Calculated properties

Task: estimate the HSE06+D3 result for BiCl<sub>3</sub> (space group Pmmn).
Answer: theoretical smallest direct gap 4.572 eV and median energy of the optical transitions 6.877 eV

Q: What does r²SCAN give for ordered Si<sub>1.5</sub>Ge<sub>0.5</sub>C (space group C222) (under 6 GPa)?
A: The density of states within about 0.4 eV of the Fermi level is 0.080 states/eV per atom.

Q: What does LDA give for CZr<sub>6</sub> (space group P-31m)?
A: The density of states within about 0.2 eV of the Fermi level is 0.981 states/eV per atom.

Q: What does PET-OMAD-S (machine-learned potential) give for NiPt<sub>3</sub>Si<sub>8</sub> (space group Pm-3m)?
A: The volume is 15.2 Å³/atom.

Task: estimate the LDA (VWN) result for BNi<sub>2</sub> (space group I4/mcm).
Answer: density of states within about 0.2 eV of the Fermi level 0.611 states/eV per atom

Q: What does r²SCAN give for Eu<sub>3</sub>Pt<sub>4</sub>Sc (space group P4/mmm)?
A: The bulk modulus is 90 GPa.

Q: What does GW (G0W0 from HSE06) give for ordered Cd<sub>0.75</sub>Hg<sub>0.25</sub>Se (space group Pmm2)?
A: The theoretical band gap is 1.04 eV.

Task: estimate the vdW-DF3-opt2 result for As<sub>4</sub>GeS<sub>8</sub> (space group F-43m).
Answer: hole mass (harmonic mean over directions) 0.651 m_e, shear modulus (Hill average) 9.11 GPa, Young's modulus (Hill average) 25.57 GPa, elastic constant C11 52.58 GPa and elastic constant C12 39.66 GPa

Task: estimate the r²SCAN result for Y6AsP4Bi (space group C2/m) (-0.8% uniaxial strain along [001]).
Answer: longest distance from Y to its first shell of neighbours 3.040 Å and mean transverse strain 0.197 %

Q: What does r²SCAN give for δ-AuSn ((0001)-plane biaxial strain: -2%)?
A: The density of states within about 0.2 eV of the Fermi level is 0.325 states/eV per atom, the mean Fermi velocity is 11.81 10⁵ m/s and the mean in-plane stress, positive in tension is -3.223 GPa.

Q: What does EAM (force field) give for TiMo3 (space group Fm-3m)?
A: The volume is 16.0 Å³/atom.

Task: estimate the HSE06 result for Fe<sub>2</sub>Pd<sub>7</sub>Pt<sub>3</sub> (space group C2/m) (constrained to the Fe<sub>2</sub>Pt<sub>3</sub>Ni<sub>7</sub> lattice).
Answer: net magnetic moment 0.89 μB/atom

Task: estimate the TASK result for Ge<sub>6</sub>MoTi<sub>2</sub> (space group C222).
Answer: density of states within about 0.2 eV of the Fermi level 0.286 states/eV per atom

Q: What does TPSS give for D022 NbPd<sub>3</sub> (space group I4/mmm)?
A: The density of states within about 0.2 eV of the Fermi level is 0.473 states/eV per atom and the mean Fermi velocity is 4.539 10⁵ m/s.

Q: What does optB88-vdW give for C<sub>5</sub>H<sub>13</sub>Cl<sub>3</sub>N<sub>2</sub>Zn (space group P2<sub>1</sub>) (remark: doubtful: it includes the strain energy of another functional's geometry)?
A: The formation energy is -0.49 eV/atom.

Task: estimate the r²SCAN result for O<sub>8</sub>Pd<sub>2</sub>PtZn<sub>2</sub> (space group C2/m) (remark: doubtful: two programs disagree under PBEsol).
Answer: extinction coefficient at 193 nm 1.606

Q: What does r²SCAN give for Ca<sub>2</sub>NbO<sub>3</sub> (space group C2/m) (remark: doubtful: a missing or small moment may come from starting with too little spin, or none)?
A: The formation energy is -2.59 eV/atom.

Task: estimate the SevenNet-l3i5 (machine-learned potential) result for S<sub>4</sub>ScY<sub>3</sub> (space group Pm-3m).
Answer: volume 20.4 Å³/atom

Q: What does GFN1-xTB (tight binding) give for ordered Ge<sub>0.875</sub>Si<sub>0.125</sub> (space group Cm)?
A: The volume is 24.1 Å³/atom.

Task: estimate the WC result for HfO<sub>6</sub>TaV<sub>2</sub> (space group R3) (remark: not the ground state; doubtful: it includes the strain energy of another functional's geometry).
Answer: formation energy -2.61 eV/atom

Task: estimate the r²SCAN result for LaO<sub>4</sub>Rb<sub>2</sub>Y (space group P2/m).
Answer: onset of strong absorption (10 per μm) 4.713 eV, reflectance at 589 nm 10.21 %, refractive index at 589 nm 1.939, extinction coefficient at 589 nm 0.000, refractive index at 193 nm 2.320 and extinction coefficient at 193 nm 0.656

Q: What does r2SCAN+D3(BJ) give for Hf<sub>2</sub>S<sub>2</sub>Se<sub>4</sub>Sn (space group P3m1)?
A: The formation energy is -1.26 eV/atom.

Task: estimate the r²SCAN result for NiO<sub>8</sub>Pt<sub>3</sub> (space group P-3m1) ((0001)-plane biaxial strain: +0.75%).
Answer: hole mass (harmonic mean over directions) 2.402 m_e

Q: What does PBEsol give for BCa<sub>2</sub>FO<sub>3</sub> (space group R-3c) (constrained to the Cd<sub>2</sub>BO<sub>3</sub>F lattice)?
A: The theoretical band gap is 3.98 eV.